Computed values

Formula & System & Functional & Remark & Stable charge with the Fermi level at the VBM of amorphous InGaZnO4 [e] & Stable charge with the Fermi level at the CBM of amorphous InGaZnO4 [e] \\
\hline
N on O's site with added H near the interface of amorphous SiO2 on amorphous InGaZnO4 (model 2) & 1.8 Å into the amorphous SiO2 from interface 1 & HSE06 & one site in one model; shallow levels aren't counted; the passivant doesn't stay bonded at the defect & 3 & 0.00 \\